monoclinic ZrO2 in P21/c, Ca on Zr's site next to F on O's site, charge 0, spin 1/2, on the O site with 3 Zr at a mean 2.09 Å, about C1 symmetry, nucleus: Zr with 7 O at 2.04 to 2.35 Å, 2.06 Å from the atom with the most spin by PBEsol on HSE06 geometries (remark: this charge is never the stable one; the isotropic part is numerically unsure by about 3 MHz; the isotropic part lacks core polarization) -> a_iso(⁹¹Zr) 11.3 MHz
HfZrO4 in Pc, Si on Hf's site next to W on Hf's site, polar orthorhombic phase, Hf and Zr in alternate (001) planes, charge +1, spin 1/2, about C1 symmetry, nucleus: Zr with 7 O at 2.05 to 2.26 Å, 3.38 Å from the atom with the most spin by DD-PBE0 on HSE06 geometries (remark: hardly checked against measurements for such a metal; the isotropic part is numerically unsure by about 3 MHz; the isotropic part lacks core polarization) -> a_iso(⁹¹Zr) -19.3 MHz